We ran r²SCAN on rhombohedral Al6GaSb3As4 (R3m) and found that its conduction-band effective mass is 0.10 m₀.

When karelianite (V2O3) is calculated with r²SCAN, the magnetization M is 0.80 Bohr magnetons per atom.

We ran PET-OMAD-S (machine-learned potential) on monoclinic calcium beryllium selenide (CaBeSe2) (Cm) and found that its bulk elastic modulus is 45 GPa.

We ran PBEsol on cubic sodium lithium oxide (Na7LiO4) (P-43m) and found that its mean atomic volume is 13.5 A^3/atom.

We ran HSE06 on monoclinic Sr6SeTe3S2 (C2) and found that its calculated lowest direct bandgap is 2.986 eV.

We ran HSE06 on rhombohedral calcium nickel oxide (CaNi4O8) (R-3m) ((0001)-plane biaxial strain: +1%) and found that its max. atomic spin moment m_s is 1.702 μ_B.

We ran r²SCAN on tetragonal barium beryllium nitride (Ba2BeN2) (I4/mmm) (uniaxial strain ∥ [100]: +1.5%, transverse dimensions constant) (remark: doubtful) and found that its static dielectric constant κ is 38.6.

We ran PET-OMat-S+D3(BJ) (machine-learned potential) on triclinic Li6Br2ICl3 (P1) and found that its bulk elastic modulus is 24 GPa.

When hexagonal Pt-Cu-Al compound PtCuAl2 (P-6m2) is calculated with SOGGA11, the E_f is -0.48 eV atom⁻¹.

We ran PBEsol on Zr2FeIn (P4/mmm) and found that its elastic modulus C13 is 112.9 GPa, its elastic modulus C33 is 137.5 GPa, its elastic modulus C44 is 4.05 GPa, its max. atomic spin moment m_s is 1.019 μ_B and its Poisson's ratio (Hill) is 0.436.

When monoclinic GeSi3C6 (Cm) (under 5 GPa pressure) is calculated with PET-OMAD-S (machine-learned potential), the mean atomic volume is 9.5 A^3/atom.

We ran rVV10 on rhombohedral HfTeHBr (R3m) (remark: without LO-TO splitting) and found that its highest optical phonon frequency at Γ is 1015 cm-1.